Simulation summary

Compound, System, Functional, Remark, Internal electric field along the film normal (positive along the polarization) [MV/cm]
a shorted capacitor of polar (Pca21) Hf0.5Zr0.5O2 (001) between N-ended TiN(111) electrodes, "8 cation planes thick, ordered alloy, rock-salt TiN strained to fit the film, abrupt single-domain model, polarization counted from cubic fluorite", RPBE on r²SCAN+rVV10 geometries, not checked against measurements; an electrode reconstructed, 8.4
zero-bias MIM junction of FE Hf0.5Zr0.5O2(001) (Pca2_1) with Mo(110) on both sides, "8 cation planes thick, ordered alloy, bcc Mo strained to fit the film, abrupt single-domain model, polarization counted from cubic fluorite, with 1 O removed for each outermost cation at its top interface, polarized away from the top interface", LDA on r²SCAN+rVV10 geometries, not checked against measurements, 1.7
a shorted capacitor of wurtzite Al0.67Sc0.33N (0001) between Pd(001) electrodes, "8 cation planes thick, ordered alloy with zigzag chains of the rarer cation, fcc Pd strained to fit the film, abrupt single-domain model", RPBE on r²SCAN+rVV10 geometries, not checked against measurements; the electrode is strained by up to 6.7%; an electrode reconstructed, -3.0
wurtzite Al0.75Y0.25N(0001) sandwiched between short-circuited Zr(0001) electrodes, "8 cation layers thick, ordered alloy with zigzag minority-cation chains, hcp Zr strained to match the film, single domain", LDA on r²SCAN+rVV10 geometries, "not checked against measurements; an interface reacted; a band edge is near the Fermi level in r2SCAN+rVV10, so carriers may spill into the film", 6.1
tetragonal KNbO3(001) film (space group P4mm) between two short-circuited SrO-terminated SrNbO3(001) electrodes, "17 cation planes thick, ending in NbO2, cubic perovskite SrNbO3 strained to fit the film, started as one domain, polarity named as it started", TASK on r²SCAN+rVV10 geometries, "not checked against measurements; the film split into two opposed domains, so its polarization and field are only means; sensitive to the k-mesh; carriers spilled into the film in r2SCAN+rVV10, so barriers and fields reflect a pinned band edge, not the interface; rough, as the potential in the film isn't linear", 0.3
a shorted capacitor of polar (Pca21) Hf0.5Zr0.5O2 (001) between RuAl(110) electrodes, "8 cation planes thick, ordered alloy, CsCl-type RuAl strained to fit the film, abrupt single-domain model, polarization counted from cubic fluorite, with 1/2 O added and 1/2 H added for each outermost cation at its top interface, polarized away from the top interface", r²SCAN+rVV10, not checked against measurements, 0.5
zero-bias MIM junction of FE HfO2(001) (Pca2_1) with W(110) on both sides, "8 cation planes thick, bcc W strained to fit the film, abrupt single-domain model, polarization counted from cubic fluorite, with 1/2 H added for each outermost cation at its top interface, polarized away from the top interface", LDA on r²SCAN+rVV10 geometries, not checked against measurements, 1.6
zero-bias MIM junction of FE Hf0.5Zr0.5O2(001) (Pca2_1) with W(110) on both sides, "8 cation planes thick, ordered alloy, bcc W strained to fit the film, abrupt single-domain model, polarization counted from cubic fluorite, with 1/6 O removed for each outermost cation at its top interface, polarized away from the top interface", r²SCAN+rVV10, not checked against measurements, 3.1
"short-circuited metal-insulator-metal stack (metal: Mo(110), insulator: wurtzite Al0.67Sc0.33N(0001))", "8 cation planes thick, ordered alloy with zigzag chains of the rarer cation, bcc Mo strained to fit the film, single domain, with 1/3 F added for each outermost cation at its top interface, polarized toward the top interface", PBEsol on r²SCAN+rVV10 geometries, not checked against measurements, 1.9
short-circuited RuO2(100)/Hf0.5Zr0.5O2(001)/RuO2(100) capacitor with a polar Pca2_1 film and O-terminated electrodes, "8 cation planes thick, ordered alloy, rutile RuO2 strained to fit the film, abrupt single-domain model, polarization counted from cubic fluorite, with 1/2 N added for each outermost cation at its top interface, polarized away from the top interface", r²SCAN+rVV10, not checked against measurements; sensitive to spin, -7.5
ferroelectric orthorhombic (Pca2_1) Hf0.5Zr0.5O2(111) sandwiched between short-circuited Rh(111) electrodes, "6 cation planes thick, ordered alloy, fcc Rh strained to fit the film, abrupt single-domain model, polarization counted from cubic fluorite, with 1/2 O added and 1/2 H added for each outermost cation at its top interface, polarized toward the top interface", RPBE on r²SCAN+rVV10 geometries, not checked against measurements, 2.5
metal-ferroelectric-metal stack of (001)-oriented P4mm BaTiO3 and Pt(001) electrodes at zero bias, "TiO2-terminated, 17 cation planes thick, fcc Pt electrodes lattice-matched to the film, sharp monodomain model, top interface's terminal cations fully replaced by Hf, P pointing up, toward the top interface", r²SCAN+rVV10, not checked against measurements, 0.8
zero-bias MIM junction of FE Hf0.5Zr0.5O2(111) (Pca2_1) with Ru(0001) on both sides, "6 cation planes thick, ordered alloy, hcp Ru strained to fit the film, abrupt single-domain model, polarization counted from cubic fluorite, with Sn in place of all the outermost cations at its top interface, polarized away from the top interface", RPBE on r²SCAN+rVV10 geometries, not checked against measurements; the film became distorted at an interface, -2.5
"short-circuited metal-insulator-metal stack (metal: Pd(111), insulator: wurtzite Ga0.67Sc0.33N(0001))", "film: 8 cation layers, single domain, alloy ordering: zigzag minority-cation chains, electrodes: FCC Pd strained to film, interfaces: abrupt", r²SCAN+rVV10, not checked against measurements, -0.9
a shorted capacitor of polar (Pca21) Hf0.5Zr0.5O2 (001) between Si-ended CoSi2(001) electrodes, "8 cation planes thick, ordered alloy, fluorite-type CoSi2 strained to fit the film, abrupt single-domain model, polarization counted from cubic fluorite, with 1/2 O removed for each outermost cation at its top interface, polarized toward the top interface", LDA on r²SCAN+rVV10 geometries, not checked against measurements; the electrode is strained by up to 5.1%, -0.7
shorted ferroelectric capacitor with P4mm KNbO3(001) meeting the terminal Co plane of CoAl(001) at both interfaces, "film of 16 cation layers, bottom termination NbO2, top termination KO, CsCl-structure CoAl electrodes matched to the film lattice, ideal abrupt interfaces, single-domain, P directed away from the bottom interface", PBEsol on r²SCAN+rVV10 geometries, "not checked against measurements; carriers spilled into the film in r2SCAN+rVV10, so barriers and fields reflect a pinned band edge, not the interface", -1.7